splitting of chemisorbed SiFI into adsorbed SiF and an iodine adatom on Si-terminated TaSi2(10-12) by harmonic transition-state theory on r2SCAN+rVV10//rev-vdW-DF2 (remark: the same calculation in rev-vdW-DF2 missed its lab check on barriers) => log₁₀ of the forward rate constant kf (s⁻¹) at 200 °C 11.7, log₁₀ of the forward rate constant kf (s⁻¹) at 300 °C 11.9, log₁₀ of the forward rate constant kf (s⁻¹) at 400 °C 12.0
H-elimination step cyclo[C(CH3)CH2CH2CH2CH]* → cyclo[C(CH3)CH2CH2CHCH]* + H* on an Al3Sc(111) slab with Al/Sc termination by harmonic transition-state theory on RPBE//rev-vdW-DF2 (remark: the reactant is unbound in this method, so this means little) => log₁₀ of the forward rate constant kf (s⁻¹) at 200 °C 1.9, log₁₀ of the forward rate constant kf (s⁻¹) at 300 °C 3.6, log₁₀ of the forward rate constant kf (s⁻¹) at 400 °C 4.9
the reaction SiHI2* → SiI2* + H* on Ni-terminated δ-Ni2Si(100) (axes b < a < c) by harmonic transition-state theory on r2SCAN+rVV10//rev-vdW-DF2 (remark: the same calculation in rev-vdW-DF2 missed its lab check on barriers) => log₁₀ of the forward rate constant kf (s⁻¹) at 200 °C 7.9, log₁₀ of the forward rate constant kf (s⁻¹) at 300 °C 8.9, log₁₀ of the forward rate constant kf (s⁻¹) at 400 °C 9.6
reaction Al(acac)Cl* → AlCl* + acac* on Al-terminated RuAl(100), acac: acetylacetonate by harmonic transition-state theory on rev-vdW-DF2 (remark: this method missed its lab check on barriers) => log₁₀ of the forward rate constant kf (s⁻¹) at 200 °C -4.7, log₁₀ of the forward rate constant kf (s⁻¹) at 300 °C -1.1, log₁₀ of the forward rate constant kf (s⁻¹) at 400 °C 1.4, common logarithm of the rate constant of the back reaction in s⁻¹ per site, at 300 °C and unit coverages 11.9
CH3CHCH2(ads) → CH3CHCH(ads) + H(ads) on RhAl(110) with mixed Al/Rh termination by harmonic transition-state theory on RPBE//rev-vdW-DF2 => log₁₀ of the forward rate constant kf (s⁻¹) at 200 °C 6.7, log₁₀ of the forward rate constant kf (s⁻¹) at 300 °C 7.8, log₁₀ of the forward rate constant kf (s⁻¹) at 400 °C 8.5, common logarithm of the rate constant of the back reaction in s⁻¹ per site, at 300 °C and unit coverages 8.9, log10 of the reaction probability per gas-surface collision at 300 °C -8.1
Ta(CH3CH(CH2)CH3)(CH3)3Cl* dissociation to Ta(CH3)3Cl* and CH3CH(CH2)CH3* on Al-terminated Al3Ta(110) by harmonic transition-state theory on rev-vdW-DF2 (remark: this method missed its lab check on barriers) => log₁₀ of the forward rate constant kf (s⁻¹) at 200 °C 7.9, log₁₀ of the forward rate constant kf (s⁻¹) at 300 °C 8.7, log₁₀ of the forward rate constant kf (s⁻¹) at 400 °C 9.3, common logarithm of the rate constant of the back reaction in s⁻¹ per site, at 300 °C and unit coverages -3.4
the reaction CH3CH* → CH3C* + H* on Si-terminated PtSi(011) (axes b < a < c) by harmonic transition-state theory on optB88-vdW//rev-vdW-DF2 (remark: the same calculation in rev-vdW-DF2 missed its lab check on barriers) => log₁₀ of the forward rate constant kf (s⁻¹) at 200 °C -2.5, log₁₀ of the forward rate constant kf (s⁻¹) at 300 °C 0.3, log₁₀ of the forward rate constant kf (s⁻¹) at 400 °C 2.2
the reaction SiH3F* → SiH2F* + H* on Mo(321) by harmonic transition-state theory on rev-vdW-DF2 (remark: this method missed its lab check on barriers; it probably has a faster way to split) => log₁₀ of the forward rate constant kf (s⁻¹) at 200 °C 12.8, log₁₀ of the forward rate constant kf (s⁻¹) at 300 °C 12.8, log₁₀ of the forward rate constant kf (s⁻¹) at 400 °C 12.8, common logarithm of the rate constant of the back reaction in s⁻¹ per site, at 300 °C and unit coverages 3.3, log10 of the reaction probability per gas-surface collision at 300 °C 0.0
SiClCH3* → CH3* + SiCl* on Si-terminated CoSi2(111) by harmonic transition-state theory on r2SCAN+rVV10//rev-vdW-DF2 (remark: the same calculation in rev-vdW-DF2 missed its lab check on barriers) => log₁₀ of the forward rate constant kf (s⁻¹) at 200 °C -1.8, log₁₀ of the forward rate constant kf (s⁻¹) at 300 °C 0.8, log₁₀ of the forward rate constant kf (s⁻¹) at 400 °C 2.5, common logarithm of the rate constant of the back reaction in s⁻¹ per site, at 300 °C and unit coverages 0.2
the reaction CHCHCH* → C2H2* + CH* on N/Ti-terminated TiN(100) by harmonic transition-state theory on rev-vdW-DF2 (remark: this method missed its lab check on barriers) => log₁₀ of the forward rate constant kf (s⁻¹) at 200 °C -6.2, log₁₀ of the forward rate constant kf (s⁻¹) at 300 °C -3.1, log₁₀ of the forward rate constant kf (s⁻¹) at 400 °C -0.9, common logarithm of the rate constant of the back reaction in s⁻¹ per site, at 300 °C and unit coverages 9.9
scission of surface-bound CH3CCHC(CH3)O into surface-bound CH3C(CH)O and CH3C on the Al/Co termination of CoAl(110) by harmonic transition-state theory on optB88-vdW//rev-vdW-DF2 (remark: the same calculation in rev-vdW-DF2 missed its lab check on barriers) => log₁₀ of the forward rate constant kf (s⁻¹) at 200 °C 8.9, log₁₀ of the forward rate constant kf (s⁻¹) at 300 °C 9.7, log₁₀ of the forward rate constant kf (s⁻¹) at 400 °C 10.3, common logarithm of the rate constant of the back reaction in s⁻¹ per site, at 300 °C and unit coverages 2.7
elementary step CHC(C)O* + * → CC(C)O* + H* on Ru(10-15) by harmonic transition-state theory on RPBE//rev-vdW-DF2 => log₁₀ of the forward rate constant kf (s⁻¹) at 200 °C 8.0, log₁₀ of the forward rate constant kf (s⁻¹) at 300 °C 9.0, log₁₀ of the forward rate constant kf (s⁻¹) at 400 °C 9.7, common logarithm of the rate constant of the back reaction in s⁻¹ per site, at 300 °C and unit coverages 8.1